Neutral antisite iridium on the nickel sublattice in Al$_{4}$NiRhIr$_{2}$ (P4mm) (supercell size: 32 atoms, reference: pure elements) was studied in HSE (remark: doubtful: it includes the strain energy of another functional's geometry), where its E$_{f}$ equals -0.85 eV.